Compound; System; Method; Remark; Highest hydrogen mode frequency, harmonic [1/cm]; QTAIM charge of H [e]
hydrogen interstitial in low-density a-InGaZnO4 with a density of 5.53 g cm⁻³; charge: -1, H–Ga bond: 1.54 Å, nearest O to H: 2.50 Å; r2SCAN; "a learned potential made the glass; this method's wavenumbers just missed their lab check"; 2024; -0.37
interstitial H in amorphous In-Ga-Zn oxide (In:Ga:Zn = 2:3:1); charge -1, with H bonded to Ga at 1.70 Å, In at 2.16 Å, and 2.48 Å from the nearest O; r2SCAN; "a learned potential made the glass; this method's wavenumbers just missed their lab check"; 1443; -0.47
interstitial H in amorphous Ga2O3; charge -1, with H bonded to Ga at 1.57 Å, and 2.47 Å from the nearest O; r2SCAN; "a learned potential made the glass; this method's wavenumbers just missed their lab check"; 1850; -0.43
hydrogen interstitial (H_i) in a-In-Ga-Zn-O with In:Ga:Zn = 5:1:3; charge state -1, H bonded to two In atoms (1.81 and 1.90 Å), closest O 2.51 Å away from H; r2SCAN; "a learned potential made the glass; this method's wavenumbers just missed their lab check"; 1733; -0.44